O vacancy with added H near the interface of orthorhombic Hf0.5Zr0.5O2(100) on amorphous SiO2, 0.7 Å into the orthorhombic Hf0.5Zr0.5O2 from interface 1
functional: HISS
remark: one site in one model; the passivant doesn't stay bonded at the defect; includes a wider rearrangement of the stack; its depth differs with its charge; the same calculation in HSE06 missed its lab check
trap energy above the o-Hf₀.₅Zr₀.₅O₂ valence band maximum, +3/+1 transition: 4.10 eV